{"formula": "3C-SiC", "sg": "F4̄3m, cubic", "xc": "LDA", "structural energy difference relative to the R3m form [meV atom⁻¹]": 0.06}
{"formula": "Mg1 O2 Zn1", "sg": "P3m1, trigonal", "xc": "PBE+D3(BJ)", "structural energy difference relative to the R3m form [meV atom⁻¹]": -16.30}
{"formula": "As1 Cu1 Se2", "sg": "I4̄2d, tetragonal", "xc": "AM05", "structural energy difference relative to the R3m form [meV atom⁻¹]": 21.57}
{"formula": "cubic KNbO₃", "xc": "AM05", "remark": "doubtful: it includes the strain energy of another functional's geometry", "structural energy difference relative to the R3m form [meV atom⁻¹]": 8.74}
{"formula": "1T-WS₂", "xc": "r2SCAN", "remark": "doubtful: it includes the strain energy of another functional's geometry", "structural energy difference relative to the R3m form [meV atom⁻¹]": 322.3}
{"formula": "Bi1 P1", "sg": "P6₃mc, hexagonal", "xc": "PBE+D3(BJ)", "structural energy difference relative to the R3m form [meV atom⁻¹]": 217.8}
{"formula": "4H-ZnS", "case": "initial structure: P63mc", "xc": "LAK", "remark": "doubtful: it includes the strain energy of another functional's geometry", "structural energy difference relative to the R3m form [meV atom⁻¹]": 1.30}
{"formula": "Ge1 Se1", "sg": "F4̄3m, cubic", "xc": "LDA", "remark": "doubtful: it includes the strain energy of another functional's geometry", "structural energy difference relative to the R3m form [meV atom⁻¹]": 367.2}